DFT results

## Ba3Sr (No. 187)
DFT-r2SCAN results
cell volume per atom: 63.6 Å3/atom

## AuPtScZn (No. 216)
DFT-PBEsol results
remark: without LO-TO splitting
highest Γ-point phonon frequency: 237 1/cm

## As2H2K3RbZn2 (No. 6), uniaxially strained by -1.2% along [001]
DFT (LDA) results
cell volume per atom: 24.2 Å3/atom

## BaCd2K2O4 (No. 12)
DFT-HSE06 results
crystallographic density Dx: 4.633 g/cc
average nearest-neighbor distance ⟨dNN⟩: 2.313 Å
unit-cell parameter a: 12.71 Å
b lattice parameter: 3.836 Å
cell parameter along the c axis: 9.301 Å
angle β between the conventional lattice vectors a and c: 127.1 °

## CdRh2O4 (Fd-3m)
DFT-r2SCAN results
remark: without LO-TO splitting
highest Γ-point phonon frequency: 623 1/cm

## H2SeSr2 (No. 139)
SCAN0 results
calculated bandgap energy: 4.06 eV

## AlB2N2P (No. 119), uniaxially strained by +3% along [110]
DFT-r2SCAN results
cell volume per atom: 9.5 Å3/atom

## PbSe3TeZn3 (No. 160), lattice parameters set to CdZn3Se3Te values
DFT-PBEsol results
remark: without LO-TO splitting
highest Γ-point phonon frequency: 247 1/cm

## CoGeTa4 (No. 97)
PET-OMat-S (machine-learned potential) results
frequency of the highest optical mode at Γ in the computed cell: 275.5 1/cm

## L12 NbRu3, uniaxially strained by +2% along [001]
HISS results
calculated bandgap energy: 0.00 eV
experimental value: unstrained NbRu3 (phase not stated): band gap 0 eV (a metal, no gap)

## HfTaW2C4 (Cmmm), on the lattice of HfTaNb2C4
DFT-r2SCAN results
electronic density of states near the Fermi level (within about 0.2 eV): 0.365 states/eV per atom

## Ge8SiC (Imm2)
PET-OMAD-S (machine-learned potential) results
θD^el: 363.3 K